| crystal | symmetry | case | theory | remark | result |
|---|---|---|---|---|---|
| MgCp2 adsorbed on TiN(111), with a full layer of O in the places of the next N | - | intact molecule, surface coverage 1.08 nm^-2 | r2SCAN+rVV10 | an idealized termination | total Bader charge summed over the adsorbate atoms, net of nuclear charge 0.07 e; work function change upon adsorption -0.32 eV |
| amorphous InGaZnO_x (In/Ga/Zn molar ratio 4/2/3) | - | O atom (bonded to 2 In and 1 Ga at 1.90 to 2.11 Å), defect-free, melt-quenched sample 1 | DFT (r2SCAN) | such values missed their lab check; a learned potential made the glass | ¹⁷O quadrupole coupling constant (C_Q) 5.11 MHz; electric-field-gradient (EFG) asymmetry η 0.24 |
| amorphous SiO2 with 4.1 OH/nm² | - | reaction [C4H7O2]* + HfCp(NMe2)3 → NMe2* + [C4H7O2]Hf(C5H5)(NMe2)2 (HfCp(NMe2)3 = (cyclopentadienyl)tris(dimethylamido)hafnium) at a full inhibitor layer of butanoic acid (bound by nPrCOOH + OH* → C4H7O2* + H2O; 3.4 per nm²), less one molecule per cell,, 1.45 nm² surface unit cell | optB88-vdW//r2SCAN+rVV10 | not checked against measurements; one patch of a glass that a learned potential made; the by-product is still bonded; the slab has a lower form | energy of the intermediate complex still containing the by-product with respect to the isolated reactants -0.08 eV |
| β-Ga2O3 | C2/m | vacancy of O, on the O site with 3 Ga neighbours at a mean 1.91 Å, net spin 1 μB at charge +1 and 0 μB at charge 0, in a metastable form at charge 0 | HISS | one charge is never the lowest (negative U); the host also self-traps holes; such values missed their lab check | vertical emission energy for radiative capture of a hole by the defect in charge state 0 2.05 eV; Franck-Condon photoionization energy for hole release from charge +1 4.94 eV |